| compound | symmetry | functional | remark | energy of mixing ΔE$_{mix}$ (reference states: Cs$_{2}$FI and Cs$_{2}$HI, both in space group P4/mbm) [meV atom⁻¹] |
|---|---|---|---|---|
| Cs4HFI2 | Cmmm | PBE | doubtful: the cell and its end members may not have kept one structure | 1.084 |